Relaxed structures from a DFT study of the aqueous cleavage of the Hf-O bond of Hf(OH)F2-OHf(OH)3 (a cluster model of HfO2) by H2O2 (keeping its O-O bond); 3 further explicit waters

They can include metastable forms and fragments. Learned potentials proposed many of the starting structures.

The reactants' complex (2 F, 12 H, 2 Hf and 10 O atoms, singlet), relaxed in B3LYP-D4 in a continuum of water:
26
pbc="F F F"
O -0.766 0.686 -1.465
Hf 0.593 -0.813 -2.03
O 0.895 -2.576 -2.961
O 1.394 0.311 -3.49
O 1.857 -0.646 -0.521
Hf 1.968 0.136 1.286
O 0.334 -0.273 2.422
F 3.089 -1.27 2.136
F 3.295 1.551 1.72
O -2.379 0.493 0.618
O -1.921 -0.758 1.166
O 0.721 1.828 0.49
O -1.03 -2.04 -0.994
O -1.325 2.656 2.019
H 0.167 1.534 -0.286
H 0.337 -3.361 -3.038
H 1.592 0.037 -4.395
H -1.078 -0.522 1.674
H -1.82 0.588 -0.219
H -1.823 1.886 1.659
H 0.071 2.231 1.13
H 0.408 -0.805 3.228
H -0.848 -2.979 -0.83
H -1.401 -1.654 -0.151
H -1.113 1.294 -2.135
H -1.217 2.467 2.964

The products' complex (2 F, 12 H, 2 Hf and 10 O atoms, singlet), relaxed in B3LYP-D4 in a continuum of water:
26
pbc="F F F"
O 1.936 -0.017 0.631
Hf 0.798 1.824 0.952
O 0.412 2.732 2.689
O 2.433 2.832 0.558
O -0.694 0.275 1.397
Hf -1.016 -1.632 -1.757
O 0.047 -2.184 2.078
F -2.366 -3.124 -1.716
F -0.815 -1.95 -3.721
O 0.203 -2.795 -0.563
O 0.947 -1.603 -1.063
O -0.576 0.503 -2.429
O -0.401 2.396 -0.558
O -2.239 -0.517 -0.528
H 2.868 0.084 0.383
H -0.372 2.495 3.206
H 3.338 2.989 0.271
H 1.513 -0.719 -0.009
H -3.039 -0.92 -0.16
H -0.406 -0.611 1.767
H 0.193 0.624 -3.009
H -0.655 -2.704 2.496
H -0.32 3.265 -0.979
H -0.52 1.223 -1.731
H -1.352 0.035 0.661
H 0.083 -2.501 1.136

An intermediate (2 F, 12 H, 2 Hf and 10 O atoms, singlet), relaxed in B3LYP-D4 in a continuum of water:
26
pbc="F F F"
O 2.71 -0.373 0.215
Hf 1.365 0.923 1.093
O 0.968 0.719 3.056
O 2.589 2.451 1.205
O -0.001 -0.777 0.831
Hf -0.556 -1.946 -0.876
O -2.658 1.335 0.396
F -1.379 -3.459 0.142
F -1.121 -2.59 -2.679
O 1.188 -3.07 -0.761
O 1.569 -1.848 -1.491
O -0.589 0.073 -1.922
O -0.038 1.879 -0.1
O -2.633 -1.142 -0.475
H 3.591 -0.05 -0.025
H 1.333 1.342 3.7
H 3.18 3.208 1.23
H 2.114 -1.277 -0.811
H -3.184 -1.671 0.124
H -0.6 -0.887 1.585
H 0.001 0.145 -2.689
H -1.721 1.626 0.243
H 0.142 2.786 -0.388
H -0.369 0.847 -1.314
H -3.204 1.938 -0.13
H -2.696 -0.184 -0.159

An intermediate (2 F, 12 H, 2 Hf and 10 O atoms, singlet), relaxed in B3LYP-D4 in a continuum of water:
26
pbc="F F F"
O 1.179 -0.553 2.249
Hf 1.741 -0.055 0.095
O 3.183 -1.435 -0.03
O 1.64 0.434 -1.891
O -0.14 1.099 0.187
Hf -2.057 0.784 1.05
O 0.287 -1.778 -0.146
F -4.03 1.023 1.214
F -1.74 2.27 2.354
O -1.458 -0.636 2.41
O -1.905 -1.284 1.135
O -2.56 0.769 -1.113
O 2.909 1.402 0.816
O -0.809 0.261 -2.965
H 1.516 0.061 2.92
H 3.196 -2.336 -0.376
H 2.36 0.196 -2.492
H -0.594 -1.675 0.348
H 0.118 0.305 -2.59
H -0.096 1.826 -0.455
H -1.885 0.547 -1.84
H 0.185 -0.628 2.399
H 2.68 2.14 1.396
H -3.448 0.564 -1.441
H 0.634 -2.658 0.068
H -0.906 -0.643 -3.301

An intermediate (2 F, 12 H, 2 Hf and 10 O atoms, singlet), relaxed in B3LYP-D4 in a continuum of water:
26
pbc="F F F"
O -0.944 1.763 0.789
Hf 1.104 0.881 1.004
O 1.486 2.694 -0.403
O 1.237 2.066 2.62
O 0.427 -0.115 -0.811
Hf -1.371 -1.123 -1.47
O 0.576 -0.844 1.969
F -2.846 -2.447 -1.785
F -0.741 -1.108 -3.392
O -2.56 0.298 -0.502
O -2.38 0.601 -1.951
O -1.304 -2.01 0.625
O 3.052 0.534 0.718
O 0.032 -2.994 -1.601
H -1.654 1.214 0.276
H 2.15 2.582 -1.103
H 0.555 2.563 3.089
H 0.776 -2.96 -2.224
H 0.705 3.081 -0.833
H 1.155 -0.181 -1.448
H -0.59 -1.595 1.219
H -1.365 2.167 1.562
H 3.752 1.105 0.375
H 0.501 -0.875 2.933
H -2.139 -1.943 1.115
H 0.387 -3.354 -0.772

An intermediate (2 F, 12 H, 2 Hf and 10 O atoms, singlet), relaxed in B3LYP-D4 in a continuum of water:
26
pbc="F F F"
O -1.171 1.061 1.172
Hf 1.045 0.97 1.11
O 0.959 2.647 -0.056
O 1.375 1.77 2.884
O 0.375 -0.371 -1.028
Hf -1.339 -1.986 -1.203
O 0.557 -1.044 1.961
F -0.739 -2.011 -3.115
F -2.522 -3.557 -1.398
O -2.464 -0.83 0.126
O -2.632 -0.397 -1.305
O -0.09 -2.804 0.237
O 2.822 0.333 0.536
O 0.145 1.767 -2.455
H -1.723 0.281 0.76
H 0.475 3.436 0.227
H 2.185 1.787 3.413
H 0.413 2.267 -1.635
H -0.78 2.009 -2.618
H 1.226 -0.77 -1.282
H -0.242 -3.695 0.585
H -1.568 1.888 0.855
H 3.254 -0.286 -0.064
H 0.306 -1.797 1.304
H -0.1 -1.066 2.674
H 0.232 0.398 -1.685

An intermediate (2 F, 12 H, 2 Hf and 10 O atoms, singlet), relaxed in B3LYP-D4 in a continuum of water:
26
pbc="F F F"
O -0.92 1.408 1.454
Hf 1.297 1.211 1.355
O 1.361 2.92 0.353
O 1.811 1.78 3.185
O 0.434 0.256 -0.954
Hf -1.185 -1.471 -1.197
O 0.68 -0.785 2.094
F -2.487 -2.917 -1.586
F 0.374 -2.264 -2.248
O -2.198 -0.449 0.35
O -2.503 0.106 -0.994
O -1.431 -0.668 -3.341
O 2.972 0.392 0.602
O -0.284 -2.406 0.458
H -1.475 0.634 1.015
H 0.77 3.53 -0.104
H 1.917 2.685 3.508
H -2.265 -0.257 -3.622
H 0.377 -3.076 0.231
H 1.275 0.009 -1.38
H -1.118 -1.208 -4.085
H -1.294 2.245 1.14
H 3.362 -0.447 0.882
H 0.281 -1.491 1.421
H 0.111 -0.797 2.88
H 0.137 1.06 -1.418

An intermediate (2 F, 12 H, 2 Hf and 10 O atoms, singlet), relaxed in B3LYP-D4 in a continuum of water:
26
pbc="F F F"
O 0.8 -1.529 -3.175
Hf 0.835 0.572 1.537
O 0.569 1.226 3.417
O 2.83 0.572 1.501
O 0.55 0.107 -0.568
Hf -0.914 -1.018 -1.721
O 0.469 -1.414 1.89
F -0.917 0.479 -3.078
F -2.205 -2.077 -2.838
O -1.035 -2.385 0.067
O -0.066 -2.787 -0.96
O -2.438 -0.039 -0.68
O -1.316 1.16 1.266
O 1.049 2.758 0.782
H 1.181 -2.42 -3.224
H -0.234 1.473 3.893
H 3.483 1.284 1.517
H 0.784 -1.175 -4.079
H 1.794 2.954 0.19
H 1.315 0.379 -1.097
H -2.926 0.623 -1.193
H -1.835 0.695 0.506
H -1.884 1.184 2.05
H -0.45 -2.044 0.843
H 0.295 -1.737 2.786
H 0.266 3.159 0.369

An intermediate (2 F, 12 H, 2 Hf and 10 O atoms, singlet), relaxed in B3LYP-D4 in a continuum of water:
26
pbc="F F F"
O -0.895 2.278 1.851
Hf -0.108 0.399 1.838
O 1.818 0.048 1.181
O -1.373 -1.217 1.836
O -0.543 0.442 -0.319
Hf -0.25 -0.881 -1.943
O -1.017 -2.327 -0.44
F -1.947 -0.415 -2.833
F 0.053 -2.56 -2.978
O 2.941 -0.859 -1.704
O 1.801 -1.287 -0.933
O 0.98 0.324 -3.008
O 0.338 0.324 3.745
O -1.397 3.031 -0.672
H -0.892 2.817 2.654
H 2.505 -0.179 1.825
H -1.452 -1.766 2.629
H -1.19 -1.996 0.513
H 2.487 -0.268 -2.367
H -0.872 1.331 -0.608
H 0.956 0.424 -3.971
H -0.751 -3.258 -0.408
H 0.585 0.276 4.672
H 1.877 -0.743 -0.036
H -1.307 2.957 0.313
H -2.349 3.105 -0.837

An intermediate (2 F, 12 H, 2 Hf and 10 O atoms, singlet), relaxed in B3LYP-D4 in a continuum of water:
26
pbc="F F F"
O -1.99 -2.07 1.501
Hf -0.294 -1.714 -0.027
O 1.064 -1.006 -1.402
O 0.909 -2.604 1.311
O -0.064 0.21 0.987
Hf 0.194 2.28 0.406
O -1.273 1.897 -1.011
F -0.903 2.925 1.925
F 0.577 4.095 -0.334
O 2.944 1.554 -1.081
O 1.525 1.451 -1.332
O 2.076 2.256 1.28
O -1.992 -0.547 -0.938
O -0.846 -3.304 -1.038
H -2.761 -1.48 1.469
H 1.16 -1.422 -2.271
H -1.773 0.452 -1.037
H 1.356 -2.181 2.056
H 2.919 1.806 -0.109
H 0.121 0.071 1.929
H 2.29 1.613 1.972
H -1.25 2.267 -1.904
H -2.322 -0.864 -1.793
H 1.36 0.419 -1.413
H -1.74 -2.141 2.438
H -1.287 -3.961 -1.584

The products' complex (2 F, 12 H, 2 Hf and 10 O atoms, singlet), relaxed in B3LYP-D4 in a continuum of water:
26
pbc="F F F"
O 1.217 -0.796 0.88
Hf 0.965 1.453 0.599
O 0.71 3.437 0.368
O 2.956 1.533 0.925
O -1.024 0.969 0.971
Hf -1.485 -2.196 -1.709
O 0.952 1.586 2.922
F -0.993 -3.999 -2.398
F -3.405 -2.577 -2.043
O -0.663 -1.132 -3.268
O 0.466 -1.28 -2.325
O -2.269 -0.322 -0.819
O 0.912 1.014 -1.417
O -0.624 -2.466 0.126
H 2.074 -1.196 0.671
H -0.138 3.871 0.201
H 3.504 1.19 1.641
H 0.5 -1.459 0.606
H -1.148 -2.831 0.855
H -1.764 0.22 -0.093
H -2.825 0.291 -1.324
H 0.248 1.179 3.453
H 0.792 1.711 -2.077
H 1.784 1.415 3.392
H -1.384 0.697 1.825
H 0.642 -0.311 -1.96

The reactants' complex (2 F, 12 H, 2 Hf and 10 O atoms, singlet), relaxed in B3LYP-D4 in a continuum of water:
26
pbc="F F F"
O 0.394 2.418 1.483
Hf -0.221 0.483 1.813
O 1.272 -0.875 1.579
O -2.098 -0.352 1.611
O -0.43 0.553 -0.372
Hf -0.46 -0.847 -1.963
O 0.997 -1.983 -0.713
F -1.888 -0.002 -3.047
F -0.548 -2.578 -2.947
O 2.203 2.112 -1.346
O 1.032 2.899 -1.023
O 1.079 0.13 -2.844
O -0.251 0.593 3.769
O -2.069 -1.68 -0.611
H 0.668 2.973 2.227
H 1.651 -1.362 2.324
H -2.526 -0.73 2.394
H 1.121 0.359 -3.783
H 1.816 1.377 -1.901
H -0.155 1.425 -0.724
H 1.166 -1.629 0.227
H 0.956 -2.951 -0.667
H -0.353 0.732 4.714
H 0.948 2.803 -0.024
H -2.159 -1.231 0.3
H -2.146 -2.637 -0.478

An intermediate (2 F, 12 H, 2 Hf and 10 O atoms, singlet), relaxed in B3LYP-D4 in a continuum of water:
26
pbc="F F F"
O 0.347 -3.059 -0.996
Hf 0.585 -1.075 0.199
O 1.918 -2.178 1.232
O 1.814 -0.539 -1.563
O 0.974 0.747 0.777
Hf 0.565 2.575 -0.007
O -0.85 -1.514 1.846
F 1.546 3.544 1.436
F 0.217 4.355 -0.939
O -1.497 2.356 0.388
O -1.35 1.847 -0.99
O 1.735 2.007 -1.626
O -1.188 -0.673 -0.809
O -2.584 0.432 1.976
H -0.111 -3.062 -1.852
H 1.919 -3.126 1.418
H 1.669 -0.98 -2.414
H -0.475 -1.715 2.718
H -2.697 0.835 2.851
H -1.392 0.812 -0.908
H 1.826 0.481 -1.716
H 1.1 -3.666 -1.084
H -1.98 -1.225 -0.84
H 1.646 2.464 -2.475
H -1.546 -0.788 1.973
H -2.191 1.146 1.406

An intermediate (2 F, 12 H, 2 Hf and 10 O atoms, singlet), relaxed in B3LYP-D4 in a continuum of water:
26
pbc="F F F"
O -0.323 -3.398 -0.774
Hf 0.118 -1.295 0.189
O 1.401 -2.386 1.322
O 1.292 -0.83 -1.439
O 0.358 0.512 0.927
Hf -0.11 2.372 0.316
O -1.386 -1.983 1.819
F -0.307 3.257 2.113
F -0.188 4.102 -0.754
O -2.18 2.115 0.411
O -1.806 1.622 -0.928
O 1.122 1.767 -1.513
O -1.707 -0.892 -0.755
O 2.055 3.047 0.829
H 0.406 -4.036 -0.846
H 1.263 -3.264 1.699
H 1.308 -1.37 -2.241
H -1.051 -2.121 2.72
H 2.776 2.605 0.35
H -2.524 -1.399 -0.659
H 0.837 2.115 -2.371
H -0.802 -3.438 -1.618
H -1.861 0.582 -0.861
H 1.218 0.763 -1.61
H -2.218 -1.491 1.908
H 2.31 3.045 1.766

An intermediate (2 F, 12 H, 2 Hf and 10 O atoms, singlet), relaxed in B3LYP-D4 in a continuum of water:
26
pbc="F F F"
O 0.26 -3.093 -0.654
Hf 0.869 -1 0.157
O 2.309 -1.976 1.15
O 1.804 -0.575 -1.621
O 1.059 0.834 0.803
Hf 0.364 2.609 0.148
O -0.638 -1.463 1.766
F 0.453 3.407 2.005
F 0.887 4.423 -0.572
O -1.683 2.445 0.349
O -1.261 1.994 -1.013
O 1.645 2.031 -1.64
O -1.063 -0.581 -0.96
O -2.533 0.333 1.798
H 0.952 -3.768 -0.75
H 2.474 -2.926 1.217
H 1.697 -1.102 -2.425
H -1.399 -0.797 1.828
H -2.217 1.115 1.264
H -1.228 0.427 -1.013
H 1.473 2.441 -2.501
H -0.312 -3.173 -1.434
H -1.872 -0.975 -0.599
H 1.732 1.033 -1.782
H -1.027 -2.351 1.803
H -2.743 0.688 2.675

An intermediate (2 F, 12 H, 2 Hf and 10 O atoms, singlet), relaxed in B3LYP-D4 in a continuum of water:
26
pbc="F F F"
O -0.49 -3.671 -0.201
Hf 0.735 -1.707 0.076
O 1.636 -2.518 1.687
O 1.938 -2.42 -1.366
O 1.302 0.175 0.157
Hf 0.423 1.956 0.338
O -1.034 -1.283 1.459
F 2.042 3.175 0.092
F 0.782 2.171 2.324
O -1.462 1.219 1.015
O -1.441 1.345 -0.464
O 0.62 2.263 -1.962
O -0.879 -0.987 -1.336
O -0.634 4.05 0.3
H -0.677 -3.963 -1.108
H 1.467 -2.272 2.606
H 2.07 -3.344 -1.619
H -0.871 -1.427 2.404
H -1.575 4.08 0.536
H -1.204 -0.055 -1.041
H 0.22 1.592 -2.539
H -1.331 -3.744 0.281
H -1.662 -1.547 -1.453
H 1.518 2.413 -2.3
H -1.281 -0.292 1.348
H -0.215 4.792 0.766

A reactant or product on its own (2 F, 2 H, 1 Hf and 3 O atoms, singlet), relaxed in B3LYP-D4 in a continuum of water:
8
pbc="F F F"
O -0.155 -1.111 -1.399
O 0.018 -1.733 -0.069
Hf -0.5 0.2 0.413
O 0.972 1.487 0.309
F -0.859 -0.131 2.31
F -2.138 1.002 -0.31
H 0.752 -1.07 -1.766
H 1.91 1.356 0.511
